When Ta₃NbAs₄O₄ [P1] is calculated with LDA, the density of states within about 0.4 eV of the Fermi energy is 0.401 states/eV per atom.

When the V-Au compound VAu₃ [R3̄m] is calculated with r²SCAN, the density of states within about 0.4 eV of the Fermi energy is 0.796 states/eV per atom, the spin polarization ratio near the Fermi energy is 53.97 % and the maximum site-projected spin moment is 2.828 Bohr magnetons.

We ran r²SCAN on TaNbW₂BC [P1] and found that its density of states within about 0.4 eV of the Fermi energy is 0.361 states/eV per atom, its ω_max(Γ) of the simulation cell is 742.3 cm-1 and its mixing energy relative to TaNbW₂C₂ and TaNbW₂B₂ in the Pm structure is -17.70 meV per atom.

We ran HSE on In₂AlGaN₃Sb [Pm] and found that its density of states within about 0.4 eV of the Fermi energy is 0.088 states/eV per atom and its mixing energy relative to In₂Ga₂N₃Sb and In₂Al₂N₃Sb in the Pm structure is 10.69 meV per atom.

We ran vdW-DF-cx on BaPb3-type yttrium trialuminide and found that its density of states within about 0.4 eV of the Fermi energy is 0.344 states/eV per atom and its energy per atom referenced to the P63/mmc structure is -3.75 meV per atom.

We ran GGA-PBEsol on the Mn-Co-Pt compound Mn₉CoPt₂ [P3̄m1] (remark: not the ground state) and found that its density of states within about 0.4 eV of the Fermi energy is 1.225 states/eV per atom, its spin polarization ratio near the Fermi energy is 7.50 % and its maximum site-projected spin moment is 1.066 Bohr magnetons.

We ran HSE on the manganese iron osmium silicide Mn₂FeOsSi₈ [I4/mmm] and found that its density of states within about 0.4 eV of the Fermi energy is 0.246 states/eV per atom and its ω_max(Γ) of the simulation cell is 546.9 cm-1.

When V4NiZn [P4/mmm] is calculated with r²SCAN+rVV10, the density of states within about 0.4 eV of the Fermi energy is 0.857 states/eV per atom.

We ran LDA on Pd3Hf [Pm-3m] (remark: doubtful: the average over energy may be far from the value at the Fermi level itself, and can even change the other way) and found that its density of states within about 0.4 eV of the Fermi energy is 0.490 states/eV per atom.

When In2Ga5N4As3 [Cm] is calculated with r²SCAN, the density of states within about 0.4 eV of the Fermi energy is 0.059 states/eV per atom.

When IrPtRu₂Ni₄Si₄ [I4mm] is calculated with r²SCAN (remark: doubtful: the cells may be in different spin or electronic states, so their differences needn't come from the stated change), the density of states within about 0.4 eV of the Fermi energy is 0.624 states/eV per atom and the ω_max(Γ) of the simulation cell is 435.5 cm-1.

When the Ta-Mn compound Ta₂Mn [I4/mcm] is calculated with HSE, the density of states within about 0.4 eV of the Fermi energy is 0.688 states/eV per atom, the spin polarization ratio near the Fermi energy is -8.09 %, the G_VRH is 72.79 GPa, the Hill Young's modulus EH is 186.5 GPa, the elastic constant C11 is 236.0 GPa and the elastic constant C12 is 124.2 GPa.